Compound & Symmetry & Case & Method & Remark & Result \\
\hline
otherwise H-covered Si(001)-2×1, with its top layer of Ge & - & band of the wag of H bonded to B and Ge (mixed with the rock of BH2 bonded to two Ge; twist of BH2 bonded to two Ge; one mode per cell) at the reacting site after the step B2H6(g) → BH3* + BH3(g) (at the two atoms of one dimer (bare Ge and bare Ge)), simulation cell of 2.4 nm² & GGA-PBEsol & the product may have lower forms & harmonic wavenumber 373 cm-1 \\
α-quartz SiO$_{2}$ & #154 & C–vacancy complex ($\mathrm{C_{Si}}$–$\mathrm{V_{Si}}$), charge -4, C1 symmetry, local vibrational mode: the highest of 2, mainly a stretch of O-C & r²SCAN & its lab check passed, but had no case like this; the structure may be metastable in r2SCAN & harmonic wavenumber 1774 cm-1; harmonic wavenumber (¹³C in place of ¹²C at the defect's C) 1729 cm-1; harmonic wavenumber (¹⁸O in place of ¹⁶O at an O 1.20 Å from the defect's C) 1740 cm-1 \\